First-principles data

crystal	space group	system	theory	remark	result
SnGeSb2	I-42d	Bi substituting for Sn, 25% Bi	PBEsol	doubtful: the k-mesh, or the interpolation on it, may be too coarse	DOS within ~0.4 eV of EF 0.482 states/eV per atom
hcp Cd(10-11)	P63/mmc	7.1 Å thick film	LDA	doubtful: the cells may differ in a second way, such as a distortion that only some of them made, so their differences needn't come from the stated change	DOS within ~0.2 eV of EF 0.392 states/eV per atom